Simulation summary

crystal & symmetry & system & theory & computed Eg [eV] \\
\hline
Ti2N2O & C2/m, no. 12 & in the unit cell of Hf2N2O & HSE06 & 2.49 \\
Cd2PbZnSe4 & I-42m, no. 121 & - & PBEsol+U & 0.85 \\
MnAl2S2Se2 & P1, no. 1 & - & HSE06 & 3.36 \\
LaAgZn2 & F-43m, no. 216 & - & MS-B86bl & 0.00 \\
ZnP2Te & R3m, no. 160 & - & HSE06+D3(BJ) & 0.39 \\
NaMg4Sb3 & R-3m, no. 166 & - & r2SCAN & 1.01 \\
Mg2Zn2SeS3 & C2, no. 5 & - & DD-RSH-CAM & 4.38 \\
ZrTaSnSe6 & P3m1, no. 156 & - & rev-vdW-DF2 & 0.00 \\